## ScTaPt2Sn2 (Pmn21)
DFT-r2SCAN results
Ta–Pt nearest-neighbor distance: 2.58 Å
Pt–Sn nearest-neighbor distance: 2.68 Å
Sc–Pt nearest-neighbor distance: 2.75 Å

## Fe5RuIr6 (Immm)
DFT-r2SCAN results
plasma frequency ωp: 4.05 eV
RMS Fermi velocity: 3.55 ×10⁵ m/s
electrical resistivity times electron MFP: 11.8 ×10⁻¹⁶ Ω m²
smallest intraband plasma frequency: 3.41 eV
highest plasma frequency ωp in any direction: 4.48 eV
best-axis ρλ: 9.55 ×10⁻¹⁶ Ω m²

## PuI2F (R3m)
r2SCAN+rVV10 results
density of states effective mass for electrons: 9.2 m0
effective conduction band density of states (300 K): 7e+20 cm^-3
energy separation to the next conduction band of the same spin: 0.03 eV
energy distance to the bottom of the conduction band of opposite spin: 1.45 eV
hole eff. mass: 4.9 m0
mh* (DOS): 3.1 m0

## NaNpO(PO4) (C2/c)
DFT-r2SCAN results
300 K effective density of valence-band states NV: 2.6e+20 cm^-3
valence-band separation Ev1 − Ev2 within the VBM spin channel: 0.12 eV
absolute energy difference between the majority- and minority-spin VBMs: 2.27 eV

## RbHf2Cl9 (P2/c)
r2SCAN+rVV10 results
V/N: 27.5 Å^3/atom

## RbLiSiF6 (P312)
DFT-r2SCAN results
density of states effective mass for electrons: 0.65 m0
effective conduction band density of states (300 K): 1.3e+19 cm^-3
splitting between the lowest and second-lowest conduction bands: 3.11 eV
hole eff. mass: 37 m0
mh* (DOS): 35 m0
300 K effective density of valence-band states NV: 5.1e+21 cm^-3

## La4IrPTe2 (P2/m)
r2SCAN+rVV10 results
imaginary part of the dielectric constant due to interband transitions at 3 eV: 10
imaginary part of the dielectric constant due to interband transitions at 5 eV: 9.7

## C10H10Br6N2O2U (P-1)
r2SCAN+rVV10 shifted to the HSE06 gap results
long-wavelength index of refraction: 1.81
clamped-ion dielectric permittivity ε(∞): 3.26
index of refraction at 589 nm: 1.85
long-wavelength birefringence: 0.280
birefringence at 589 nm: 0.310
Abbe number Vd: 21